| Formula | Space group | Theory | Formation energy [eV/atom] |
|---|---|---|---|
| GeSn9 | R3m | LDA | 0.02 |
| Ti<sub>2</sub>AlC MAX phase | - | PET-OMAD-S (machine-learned potential) | -0.76 |